Calculated properties

Within RPBE//rev-vdW-DF2, CH2CCH* dissociation to CHCCH* and H* on Mo/Si-terminated t-MoSi2(110) (remark: not checked against measurements) is found to have a reaction energy relative to isolated adsorbed species, without coadsorbate interactions of 0.36 eV.
Within LAK on r²SCAN geometries, an O atom (neighbours Ga at 1.89 Å (which has 4 O), Zn at 1.93 Å (3 O), Zn at 2.02 Å (4 O), In at 2.59 Å (6 O); 3.14 Å from the defect) at an O vacancy holding one H (charge 0; as H on metal; the missing O was bonded to 3 In and 1 Zn; nearest metals Zn at 1.9 Å, In at 2.0 Å, In at 2.3 Å, In at 2.6 Å and Zn at 3.7 Å) in amorphous oxide with a metal composition of In:Ga:Zn = 1:1:2 (remark: a learned potential made the glass; it may ionize in a larger cell; this form is never the stable one in HSE06) is found to have a local s spin magnetization inside the PAW sphere of 0.011 electrons and a spin-up minus spin-down p occupancy of the atom's PAW sphere of 0.046 electrons.